Simulation summary

Calculations on pyridine adsorbed on amorphous HfO2 with 6.7 F per nm² (molecular adsorbate, areal density 0.84 nm⁻²) with RPBE-D3//r2SCAN+rVV10 (remark: not checked against measurements; one small patch, and a learned potential made the glass; the surface is metastable, as it has a lower form) yield an electronic adsorption energy ΔE_ads, exothermic negative of -1.50 eV.

With ωB97X-D3(BJ), we obtain for the oxidative addition reaction IrCl(CO)2 + NH3 → IrH(NH2)Cl(CO)2 in the gas phase a r(N···H) in the product (cleaved bond) of 3.03 Å, a BO_Mayer(N–H) of the broken bond in the product of 0.06, an Ir-N distance in the product (new bond) of 1.93 Å, a product Mayer bond order for the newly created Ir–N bond of 1.03, an Ir-H distance in the product (new bond) of 1.56 Å and a product Mayer bond order for the newly created Ir–H bond of 0.89.

Calculations on the reaction HfCpCl3 → C5H4Cl3Hf* + H* (by C-H scission; HfCpCl3 = trichloro(cyclopentadienyl)hafnium) at a full inhibitor layer of aniline (bound by aniline → C6H6N* + ½ H2; 1.9 per nm²) on clean Ru(0001) surface (1.57 nm² supercell) with r2SCAN+rVV10 yield a length of the reacting C–H bond in the transition-state structure of 1.37 Å, a length of the reacting H–Ru bond in the transition-state structure of 1.70 Å and a length of the reacting C–Ru bond in the transition-state structure of 2.16 Å.

With TASK on r2SCAN geometries, we obtain for 3C-SiC (F-43m) with Sb on 3.12% of the Si sites (1.5×10²¹ cm⁻³) (periodic array of neutral dopants, at the undoped r2SCAN lattice, no spin-orbit coupling) (remark: not checked against measurements) a mean energy of the Sb s level in the conduction band (above the valence band edge) of 5.11 eV, a bottom of the Sb s level in the conduction band (above the valence band edge) of 4.79 eV, a top of the Sb s level in the conduction band (above the valence band edge) of 5.40 eV, a filling of the Sb s level in the conduction band of 0.0 % and a share on Sb of the Sb s level in the conduction band of 32 %.

With r2SCAN meta-GGA, we obtain for an H atom (of a hydroxyl; nearest O at 0.987 and 1.95 Å; its O has Zn at 2.03 Å (which has 3 O), In at 2.26 Å (5 O), In at 2.27 Å (6 O)) at an O vacancy holding two H (charge +2; as one H on metal and a hydroxyl; the missing O was bonded to 3 In and 1 Zn; nearest metals In at 1.8 Å, Zn at 2.0 Å, In at 2.4 Å, In at 2.6 Å and Ga at 3.5 Å) in InGaZnO4 (amorphous) (remark: such values missed their lab check, which had only other elements; a learned potential made the glass; includes a lasting rearrangement of the glass) a C_Q (e²qQ/h) of ²H of 0.236 MHz and an EFG tensor asymmetry of 0.01.

With r2SCAN meta-GGA, we obtain for aluminum on Ir sites in the IrAl(110) / Ta-terminated WC-type TaN(0001) coincidence interface (substituting on the most open Ir site, one antisite atom per 1.14 nm², matched at 9:16 surface cells, rotated by 5.9°, TaN strained by -0.4% and -4.2%) (remark: not checked against measurements; an idealized interface, with no sites tried inside the TaN) an E_seg relative to a substitutional site in bulk IrAl (negative if bound) of -0.09 eV.

Calculations on the gas-phase reaction Al(CH3CH(CH2)CH3)Br2 → Al(CH3CHCH2)Br2 + CH3 with a collision-limit estimate on ωB97M-V//PBE0-D3(BJ) with Lindemann falloff (remark: not checked against measurements) yield a log10 of the upper limit to the rate constant in s⁻¹ at 300 °C in 100 Pa of N2 of -11.1.

Calculations on the gas-phase reaction ZnBr2 + H2S → ZnBr(SH) + HBr with ωB97M-V//PBE0-D3(BJ) (remark: not checked against measurements; the saddle lies below the separated products; the barrier from the reactants' complex may be much higher) yield an enthalpy of activation at 298 K (one step, relative to separated reactants) of 45.1 kJ mol⁻¹, a GTS − ΣG(separated reactants) at 298 K and 1 bar, one step of 82 kJ mol⁻¹, a GTS − ΣG(separated reactants) at 500 K and 1 bar, one step of 108 kJ mol⁻¹ and a GTS − ΣG(separated reactants) at 700 K and 1 bar, one step of 133 kJ mol⁻¹.

Calculations on an O atom (neighbours In at 2.01 Å (which has 4 O), In at 2.09 Å (5 O), In at 2.12 Å (5 O)) in a-In–Ga–Zn–O with cation ratio In:Ga:Zn = 2:1:1 (quenched structure 1, no defects) with r2SCAN ΔSCF (remark: not checked against measurements; a learned potential made the glass) yield a XPS chemical shift ΔEb of the O 1s level relative to its mean in the defect-free film of -0.10 eV.

Calculations on the gas-phase dissociative ionization e⁻ + ZnCl(OiPr) → ZnCl + OiPr⁺ (rearranged) + 2 e⁻ with PBE0-D3(BJ)//ωB97X-D3(BJ) (remark: not checked against measurements) yield a thermochemical threshold at 0 K of 9.06 eV.

With harmonic transition-state theory on optB88-vdW//rev-vdW-DF2, we obtain for the dissociation of SiCl2CH3* into SiClCH3* and Cl* on the Si-terminated TiSi(210) surface (lattice parameters b < c < a) (remark: the same calculation in rev-vdW-DF2 missed its lab check on barriers) a log10 of the forward rate constant in s⁻¹ at 200 °C of 12.0, a log10 of the forward rate constant in s⁻¹ at 300 °C of 12.2, a log10 of the forward rate constant in s⁻¹ at 400 °C of 12.3 and a log10(k_rev/s⁻¹) at 300 °C, per site at unit coverages of 11.6.

Calculations on the reaction C2H6* → 2 CH3* on Mo/N-terminated β-Mo2N(001) with harmonic transition-state theory on r2SCAN+rVV10//rev-vdW-DF2 (remark: the same calculation in rev-vdW-DF2 missed its lab check on barriers) yield a log10 of the forward rate constant in s⁻¹ at 200 °C of -12.3, a log10 of the forward rate constant in s⁻¹ at 300 °C of -8.1, a log10 of the forward rate constant in s⁻¹ at 400 °C of -5.1, a log10(k_rev/s⁻¹) at 300 °C, per site at unit coverages of -9.1 and a log10 of the reactive sticking probability at 300 °C of -19.2.

With r2SCAN+rVV10, we obtain for cation-deficient wurtzite Zn0.67Mg0.33O with 4.17% of cation sites vacant to compensate Ce on 4.17% of cation sites (zero stress, one Zn28Mg16Ce2O48 special quasirandom structure (SQS)) a volume per cation of 23.67 Å³, a ratio of lattice constants c/a of 1.537 and a mean dimensionless internal parameter, u of 0.4046.

Calculations on the Mn_{i} defect in zincblende SiGe (chemically ordered alloy, total spin moment of 5 μ_B in the +2 charge state and 4 μ_B in the +1 charge state) with HSE06 hybrid DFT yield an E(2+/+) - E_VBM of 0.37 eV and an E_CBM - E(2+/+) of 0.72 eV.

With r2SCAN on HSE06 geometries, we obtain for the Ta_{i} defect in beta-trisilicon tetranitride (charge +3, spin 1, about S6 symmetry, nucleus: N with 3 Si at 1.69 to 1.74 Å, 4.47 Å from the atom with the most spin, mean of 6 alike) (remark: in a test radical the isotropic part was over 25% off the all-electron value) an a_iso(¹⁴N) of 0.63 MHz and a dipolar hyperfine coupling T of ¹⁴N (A∥ = A_iso + 2T) of 0.16 MHz.

Calculations on Eu-doped, O-deficient tetragonal Hf0.5Zr0.5O2 (P42/nmc) with Eu on 6.25% of cation sites and compensating vacancies on 1.56% of O sites (zero stress, one Hf15Zr15Eu2O63 special quasirandom structure (SQS)) with r2SCAN+rVV10 (remark: this method missed its lab check) yield an εr^S (static, mean) of 41.9, a smallest principal value of εr^S (static) of 21.3, a middle eigenvalue of the static dielectric tensor at fixed strain of 43.9 and a highest principal component of the static clamped-strain permittivity of 60.4.

With PBEsol + Landauer transport, we obtain for the asymmetric 40.5° grain boundary (5 -14 3)/(-5 -13 6) (Σ23) in bcc Mo (remark: the same calculation in r2SCAN missed its lab check) a specific resistance of 0.889 fΩ m², a 1 − T̄ for electrons incident from the (5 -14 3) grain (T̄ = mean transmission probability) of 53.0 %, a 1 − T̄ for electrons incident from the (-5 -13 6) grain (T̄ = mean transmission probability) of 52.5 % and a Landauer–Büttiker conductance per unit area of 0.5935 ×10¹⁵ S/m².

With transition-state theory on RPBE with r2SCAN+rVV10's prefactor, we obtain for an isolated Cu adatom on W(110) with 0.25 ML of Cu substituted into the surface layer (remark: not checked against measurements; the added element's arrangement is assumed; the prefactor is assumed, and may be tenfold off) an exchange rate per path with a surface atom at 25 °C of 22 s⁻¹, an exchange rate per path with a surface atom at 100 °C of 3700 s⁻¹, an exchange rate per path with a surface atom at 250 °C of 1.3e+06 s⁻¹ and an exchange rate per path with a surface atom at 400 °C of 3.2e+07 s⁻¹.

Calculations on the CF3⁻ + In(CF3)2 fragmentation channel of gas-phase In(CF3)3⁻ with ωB97M-V//ωB97X-D3(BJ) (remark: not checked against measurements) yield a reaction energy for dissociation at 0 K of 3.14 eV.

With DFT (PBEsol), we obtain for rutile-type TiO2 with 2 Sb on the Ti sublattice and 2 N on the O sublattice per 8-formula-unit cell (lowest-energy configuration found, relaxed to zero stress, space group Cm, parent rutile axes with a ≤ b) (remark: the same calculation in r2SCAN+rVV10 missed its lab check; functionals disagree on whether it's polar; the cell is polar, so this may be a frozen ferroelectric's response; undoped rutile TiO2 comes out much too soft) a soft phonon frequency for polarization along a of 44 cm-1, a frequency of the soft mode polarized along b of 44 cm-1, a frequency of the soft mode polarized along c of 135 cm-1, a soft-mode fraction of the ionic dielectric constant along a of 0.24, a ratio of the soft-mode dielectric strength to the ionic permittivity along b of 0.24 and a relative contribution of the soft mode to the lattice dielectric constant along c of 0.14.

Calculations on an adsorbed Ru monomer on Si(100)-(2×1) with one Cl at each end of every surface dimer (reactive adsorption included) with DFT (PBEsol) (remark: the same calculation in r2SCAN+rVV10 missed its lab check; an atom lies within the surface; it reacts with the surface, and a lower structure may well be missing) yield an energy gain on adsorption of an isolated atom, E(slab) + E(free atom) − E(adatom/slab) of 5.77 eV.

Calculations on the gas-phase reaction Fe(CO)4(NMe3) → Fe(CO)4 + NMe3 with a collision-limit estimate on PBE0-D3(BJ) (remark: not checked against measurements; a ground state's spin is unsure) yield an upper limit of log10 k∞ (k∞ in s⁻¹) at 200 °C of 9.8, an upper limit of log10 k∞ (k∞ in s⁻¹) at 300 °C of 11.7 and an upper limit of log10 k∞ (k∞ in s⁻¹) at 400 °C of 13.0.

With DFT-LDA, we obtain for Ba-doped polar orthorhombic Hf0.5Zr0.5O2 (Pca2₁) with Ba on 3.12% of cation sites and charge-compensating vacancies on 1.56% of O sites (ε_biax = -1%, (111) film, one Zr16Hf15BaO63 SQS, monodomain, axes: 1 long, 3 along P (P = 0 in fluorite)) (remark: not checked against measurements) a stiffness coefficient C44 of 90 GPa, a stiffness coefficient C55 of 95 GPa and a stiffness coefficient C66 of 127 GPa.

Calculations on the [VO3(OH)]²⁻ anion in water (tetrahedral geometry, singlet state) with ωB97M-V/SMD//B3LYP-D4 with no outer waters yield an intrinsic atomic orbital (IAO) charge of the V atom of 1.36 e, an average partial charge on an oxo oxygen atom from intrinsic atomic orbital analysis of -0.93 e, a q_IAO(OH ligand) of -0.56 e and a q_IAO(most positive H) of 0.388 e.

With r2SCAN+rVV10, we obtain for a C atom (in C6H15NSi; bonded to H, N and 2 C; one of 2 alike) of reacted SiH3(NiPr2) (split into C6H15NSi (on Co) and 2 × H (on Co)) on bare Co(0001) (coverage 1.19 per nm²) (remark: other products may be lower) a bond length d(C-H) of 1.10 Å, a bond length d(C-N) of 1.48 Å, a bond distance R(C–C) of 1.52 Å and a height along the surface normal, measured from the adsorbate-free slab's topmost heavy atom of 3.8 Å.

Calculations on Ru/W(2 ML)/Ta(110) (single adatom, pseudomorphic film) with RPBE (remark: not checked against measurements; the added element's arrangement is assumed) yield a hopping diffusion barrier E_hop along the lowest-barrier direction of 0.788 eV.

Calculations on the reaction Si-O + H2 → Si-H + H-O of one molecule with one Si-O bond in amorphous SiOCN with 11 at.% H (Si40O40N18C10H14 model) (lowest value found among bonds of this type) with r2SCAN on r2SCAN+rVV10 geometries (remark: the same calculation in r2SCAN+rVV10 missed its lab check on reaction energies; the glass is a bond-switching model) yield a reaction energy ΔE referenced to the isolated molecule and the bare glass, negative if favorable of 0.11 eV.

Calculations on the reaction TiI4* + Si* → TiI3* + SiI* on Si-terminated C54-TiSi2(111) precovered with 8.8 Si per nm² (surface cell area 1.36 nm²) with harmonic transition-state theory on RPBE//rev-vdW-DF2 (remark: may be too fast, as any rise to the separated fragments isn't counted) yield a log10 k_fwd (s⁻¹ per site, unit coverages) at 200 °C of 4.4, a log10 k_fwd (s⁻¹ per site, unit coverages) at 300 °C of 5.8 and a log10 k_fwd (s⁻¹ per site, unit coverages) at 400 °C of 6.7.

With optB88-vdW on rev-vdW-DF2 geometries, we obtain for an ordered monolayer of the thiol C12H10S (R-SH → RS* + H*, R = biphenyl-4-yl, H* on a surface anion) on bare (101)-oriented anatase TiO2 substrate (remark: this kind of calculation missed its lab check; at one density or more, protons moved, so the layer isn't quite the equation's product) a coverage Γ of lowest E per molecule (tested at 2.58, 3.45 and 5.17) of 2.58 molecules/nm².

Calculations on P21/c ZrO2 co-doped with 6.25% Sc on the cation sublattice and 3.12% F on the anion sublattice (zero stress, one Zr30Sc2O62F2 special quasirandom structure (SQS)) with r2SCAN+rVV10 (remark: not checked against measurements) yield a ΔE relative to the polar Pca2_1 phase of -32.5 meV per formula unit.

Calculations on 4H-SiC (P63mc) doped with boron to 1.3×10²¹ cm⁻³ (2.78% of the carbon sites) (periodic supercell, dopant charge state q = 0, k site next to 4 Si, undoped r2SCAN cell parameters, site point group 3m, SOC not included) with LAK on r2SCAN geometries (remark: not checked against measurements; another form is close in energy, and other methods may prefer it; its carriers are neither clearly free nor bound) yield a ΔE_CBM (doped minus undoped, host cores aligned) of 0.081 eV, a spectral weight retained by the conduction band edge of 99 %, a B share of the CB edge of 0.8 % and a CB edge exchange splitting (minority spin minus majority spin) of 0.005 eV.

With rev-vdW-DF2, we obtain for H loss from N2H4* to give NH2NH* and H* on the N-terminated (10-11) facet of epsilon-TaN (remark: this method missed its lab check) a barrier height from the adsorbed reactant to the transition state of 0.51 eV and an ETS − E(gas-phase reactant) of -1.52 eV.